First-principles data

With PBEsol + Boltzmann transport with a constant relaxation time, we obtain for orthorhombic Sc2Pt3Si2 in #55 (r2SCAN-optimized geometry with lattice parameters c < a < b) (remark: the same calculation in r2SCAN missed its lab check on Hall coefficients for a constant mean free path; the mean Hall coefficient's sign depends on the scattering that is assumed; so anisotropic that a polycrystal's value can lie far from the mean) a normal Hall coefficient at 295 K (low field along a, negative for n-type conduction) of 20.7 ×10⁻¹⁰ m³/C, an initial slope dρ_H/dB of the ordinary Hall resistivity for B ∥ b at 295 K (negative if electron-like) of -9.86 ×10⁻¹⁰ m³/C, a RH (ordinary, B → 0, B ∥ c, T = 295 K, negative if electron-like) of -5.25 ×10⁻¹⁰ m³/C and an ordinary Hall coefficient R0 in the weak-field limit at 295 K, averaged over directions (negative for electron-like carriers) of 1.85 ×10⁻¹⁰ m³/C.
Calculations on the gas-phase electron–HfH2Cl2 collision process yielding the HfH2Cl⁺ fragment ion, a neutral Cl atom and 2 free electrons with CCSD(T)//ωB97X-D3(BJ) (remark: not checked against measurements) yield a thermochemical threshold at 0 K of 12.93 eV.
Calculations on the reaction SiH2* → Si* + H2(g) (elimination from an adsorbed fragment; the group's H leaves with one of its own H atoms) bridging the two atoms of one dimer (Si and Si) on otherwise bare Si(001)-(2×1) (in-plane supercell area 2.36 nm²) with transition-state theory on r2SCAN+rVV10 (remark: not checked against measurements; a higher saddle may lie on the way) yield a log10 of the rate coefficient for crossing the barrier, in s⁻¹, at 400 °C of 1.3, a log10 of the rate coefficient for crossing the barrier, in s⁻¹, at 600 °C of 4.3, a log10 of the rate coefficient for crossing the barrier, in s⁻¹, at 800 °C of 6.3 and a log10 of the rate coefficient for crossing the barrier, in s⁻¹, at 1000 °C of 7.6.
With PBEsol ΔSCF on r2SCAN+rVV10 geometries, we obtain for a C atom (in C6H14NSi; bonded to 3 H and Si; one of 2 alike) of the adsorbed product of the step O-H* + SiMe3(NC4H8) → O-SiMe2(NC4H8)* + CH4 on low-cristobalite SiO2 (101) facet terminated by single silanols at 4.9/nm² (adsorbed at a surface density of 0.61 × 10¹⁴ per cm²) (remark: not checked against measurements; the product may have lower forms) a core-level C 1s binding-energy shift (relative to C bonded to 3 H and Si in gaseous SiMe3(NC4H8)) of 0.27 eV.
With HSE, we obtain for V_O in a-In-Ga-Zn-O (In:Ga:Zn = 2:1:1) (sample #3 (171 atoms), Fermi level at the CBM, relative to ½O2) (remark: a learned potential made the glass; not checked against measurements) a minimum formation energy among the sites for charge +2 of 1.74 eV and a minimum formation energy among the sites for charge 0 of 2.40 eV.
With CCSD(T)//ωB97X-D3(BJ), we obtain for the gas-phase dissociation GeH2(OMe) → GeH2 + OCH3 (remark: not checked against measurements) a bond dissociation energy D_0 of 2.66 eV.
With PBE0-D3(BJ), we obtain for the gas-phase reaction LaCp2(SH) → LaCp2 + SH a d(La-S) to the leaving ligand in the reactant of 2.733 Å, a Σ(Wiberg-Mayer bond orders) to the leaving ligand of 0.97, a relaxed force constant of the dissociating bond of 115 N/m, a Bader charge of the leaving ligand in the reactant of -0.69 e and a ΔE_elec for dissociation into unrelaxed fragments of 398 kJ mol⁻¹.
Calculations on a Br atom occupying a Se lattice site (Br_Se) in α-arsenic(III) selenide (4e position, CN = 2 (As), average neighbour distance 2.43 Å) with r2SCAN+rVV10 with HSE06 band edges (remark: this method missed its lab check) yield an E(+1/0) - E_VBM of 1.00 eV, an E_CBM - E(+1/0) of 0.99 eV, an E(0/-1) - E_VBM of 1.31 eV and an E_CBM - E(0/-1) of 0.69 eV.